{"formula": "tungsten nickel germanide (WNi9Ge2)", "sg": "P4/mmm", "xc": "r2SCAN", "mean Bader basin volume V_Bader of W [Å^3]": 13.2, "mean Bader basin volume V_Bader of Ni [Å^3]": 10.7, "mean Bader basin volume V_Bader of Ge [Å^3]": 12.7}
{"formula": "sodium magnesium plutonium sulfide (Na3MgPu2S6)", "sg": "C2/m", "xc": "r2SCAN", "mean Bader basin volume V_Bader of Na [Å^3]": 9.3, "mean Bader basin volume V_Bader of Mg [Å^3]": 6.1, "mean Bader basin volume V_Bader of Pu [Å^3]": 19.3, "mean Bader basin volume V_Bader of S [Å^3]": 32.5}
{"formula": "Fe-Au-Al compound FeAuAl2", "sg": "P4/mmm", "xc": "r2SCAN", "mean Bader basin volume V_Bader of Fe [Å^3]": 18.7, "mean Bader basin volume V_Bader of Au [Å^3]": 23.6, "mean Bader basin volume V_Bader of Al [Å^3]": 6.6}
{"formula": "Sc-Hf-Ir compound Sc2HfIr9", "sg": "P4/mmm", "xc": "r2SCAN", "mean Bader basin volume V_Bader of Sc [Å^3]": 8.7, "mean Bader basin volume V_Bader of Hf [Å^3]": 10.7, "mean Bader basin volume V_Bader of Ir [Å^3]": 17.1}
{"formula": "La2Te5O13", "sg": "P-1", "xc": "r2SCAN+rVV10", "mean Bader basin volume V_Bader of La [Å^3]": 18.0, "mean Bader basin volume V_Bader of Te [Å^3]": 18.9, "mean Bader basin volume V_Bader of O [Å^3]": 15.3}
{"formula": "rubidium vanadium bromide (RbVBr5)", "sg": "Imm2", "xc": "r2SCAN+U+rVV10", "mean Bader basin volume V_Bader of Rb [Å^3]": 29.8, "mean Bader basin volume V_Bader of V [Å^3]": 10.1, "mean Bader basin volume V_Bader of Br [Å^3]": 40.8}
{"formula": "TlC3ON3", "sg": "C2/c", "xc": "r2SCAN", "mean Bader basin volume V_Bader of Tl [Å^3]": 31.0, "mean Bader basin volume V_Bader of C [Å^3]": 9.0, "mean Bader basin volume V_Bader of O [Å^3]": 15.3, "mean Bader basin volume V_Bader of N [Å^3]": 18.1}
{"formula": "La-Co-In compound La8CoIn2", "sg": "C2/m", "xc": "r2SCAN", "mean Bader basin volume V_Bader of La [Å^3]": 29.6, "mean Bader basin volume V_Bader of Co [Å^3]": 25.7, "mean Bader basin volume V_Bader of In [Å^3]": 40.3}